First-principles data

Formula & System & Theory & Remark & Result \\
\hline
Mo(110)-(2×1) with 0.5 ML of O in threefold hollow sites & C atom (bonded to H, O and 2 C) of intact adsorbed iPrOH, adsorbed at an areal density of 0.89/nm² & RPBE ΔSCF on r2SCAN+rVV10 geometries & - & core-level C 1s binding energy (from the Fermi level, calibrated to one measured line) 286.77 eV \\
β-Si$_3$N$_4$(0001) surface with 6.0 NH$_2$ and 6.0 NH groups per nm² & C atom (in C8H10O2Ru; bonded to 2 H, C and Ru; one of 2 alike) of the adsorbed product of the step Ru(dmbd)(CO)3 → Ru(dmbd)(CO)2* + CO (dmbd = 2,3-dimethylbutadiene), adsorbed at an areal density of 0.67/nm² & PBEsol ΔSCF on r2SCAN+rVV10 geometries & its lab check passed, but had no case like this; the product may have lower forms & core-level C 1s binding energy (from the vacuum level of the adsorbate-free surface, calibrated to one measured line) 287.87 eV \\
clean m-HfO$_2$($\bar{1}$11) & C atom (in C2H3O2; bonded to 3 H and C) of reacted acetic acid (split into C2H3O2 (on Hf) and H (on O)), adsorbed at an areal density of 0.76/nm² & PBEsol ΔSCF on r2SCAN+rVV10 geometries & its lab check passed, but had no case like this; other products may be lower & core-level C 1s binding energy (from the vacuum level of the adsorbate-free surface, calibrated to one measured line) 290.48 eV \\
dried a-SiO$_2$ with strained, exposed Si atoms and 1.4 free OH groups per nm² & C atom (in C3H9Si; bonded to 3 H and Si; one of 3 alike) of the adsorbed product of the step O-H* + SiMe3(NMe2) → O-SiMe3* + HNMe2, adsorbed at an areal density of 0.69/nm² & PBEsol ΔSCF on r2SCAN+rVV10 geometries & its lab check passed, but had no case like this; one small patch, and a learned potential made the glass; the surface is metastable, as it has a lower form; the product may have lower forms & core-level C 1s binding energy (from the vacuum level of the adsorbate-free surface, calibrated to one measured line) 289.64 eV \\
Ru(0001), with a quarter layer of O in hcp hollows (2×2) & C atom (in C3H9AlN; bonded to 3 H and N; one of 3 alike) of reacted AlH3(NMe3) (split into C3H11AlN (on O and Ru) and H (on Ru)), coverage 0.99 per nm² & r2SCAN ΔSCF on r2SCAN+rVV10 geometries & its lab check passed, but had no case like this; other products may be lower; the hole is probably overscreened in this small cell & core-level C 1s binding energy (from the Fermi level, calibrated to one measured line) 287.27 eV \\
bare Ir(111) & C atom (bonded to 3 H and C; C-C 1.52 Å) of intact adsorbed Ru(EtCp)2, coverage 0.98 per nm² & r2SCAN ΔSCF on r2SCAN+rVV10 geometries & its lab check passed, but had no case like this; partly dissociated, with a bond stretched by over 18%; at best metastable, as a reacted form is lower; the hole is probably overscreened in this small cell & core-level C 1s binding energy (from the Fermi level, calibrated to one measured line) 284.66 eV \\
bare C54-TiSi2(001) & C atom (in C5H5Co; bonded to H, 2 C and Co; one of 5 alike) of reacted CoCp(CO)2 (split into C5H5Co (on Si and Ti), CO (on Ti) and CO (on Si and Ti)), coverage 0.64 per nm² & PBEsol ΔSCF on r2SCAN+rVV10 geometries & its lab check passed, but had no case like this; the thin slab distorts; the surface is metastable, as it has a lower form; other products may be lower & core-level C 1s binding energy (from the Fermi level, calibrated to one measured line) 284.52 eV \\
bare CoSi2(111), ending in a Si-Co-Si trilayer & C atom (bonded to O and S, and to Co of the surface) of intact adsorbed COS, coverage 0.91 per nm² & PBEsol ΔSCF on r2SCAN+rVV10 geometries & its lab check passed, but had no case like this; at best metastable, as a reacted form is lower & core-level C 1s binding energy (from the Fermi level, calibrated to one measured line) 285.67 eV \\